First-principles data

## InGaSnO₅ [Pnma]
DFT-r2SCAN results
net magnetization: 0.00 μB/atom

## Nb₃WSe₈(0001) surface [P6₃/mmc]
r2SCAN+rVV10 results
surface energy per unit area: 0.21 J/m2